DFT results

bare Pd(111), recoil ejection of Pd from the surface, kick along the outward normal to the Pd atom, which has 9 Pd-Pd bonds to the surface and is outermost, 0.79 nm² cell at 0 K, one trajectory after a recoil of 5.729 eV by r²SCAN molecular dynamics → palladium height increase Δh at 159.88 fs 3.51 angstrom, palladium height increase Δh at 207.88 fs 4.05 angstrom